HSE06-D3(BJ)//r2SCAN+rVV10 predicts that the reaction AlCH3(g) + H* → AlH(CH3)* (insertion in a surface bond) at a surface N atom on H-covered AlN(000-1) (H on three top atoms in four, 1.00 nm² cell) (remark: not checked against measurements) has a reactant adsorption energy (negative if bound) of -1.76 eV and a reaction energy relative to the separated reactants of -3.01 eV. DFT (r2SCAN) predicts that an O atom (bonded to 1 In and 2 Ga; 2.99 Å from the defect) at interstitial H (charge +1; as a hydroxyl; nearest metals Ga at 2.4 Å, Ga at 2.4 Å, Ga at 2.8 Å, Zn at 3.0 Å and Ga at 3.1 Å) in amorphous In-Ga-Zn oxide (In:Ga:Zn = 1:4:1) (remark: such values missed their lab check; a learned potential made the glass) has a ¹⁷O quadrupole coupling C_Q (eQV_zz/h) of 5.79 MHz and a η (EFG) of 0.16. HSE06 ΔSCF on r2SCAN+rVV10 geometries predicts that an O atom (in H5O3Si2; bonded to 2 O) of the adsorbed product of the step O-SiH2(SiH3)* + O3 → O-SiH(SiH3)(OOOH)* (earlier: Si3H8 binds at O-H and loses SiH3 as SiH4) on (101) face of alpha-cristobalite SiO<sub>2</sub> carrying 4.9 hydroxyls per square nanometre as single silanols (at a coverage of 0.61/nm²) (remark: not checked against measurements; the product may have lower forms; less sure, as electrons probably drifted into a level that the hole pulls down) has a core-level O 1s binding-energy shift relative to O bonded to 2 O in gaseous O<sub>3</sub> of -6.89 eV. CCSD(T)//ωB97X-D3(BJ) gives the gas-phase protolysis Ga(C2H5)3 + HBr → Ga(C2H5)2Br + C2H6 a 298 K reaction enthalpy of -165.7 kJ/mol.